Computed values

TiAl (space group P4/mmm), Ar migration by the interstitial mechanism; PBEsol on rescaled r2SCAN geometries (remark: not checked against measurements; run without spin, though r2SCAN would give the crystal moments; reaching this path from the most stable site may cost more); diffusion barrier in the (001) plane without zero-point correction: 1.35 eV; ZPE-corrected (001) in-plane migration barrier (ZPE from r2SCAN): 1.33 eV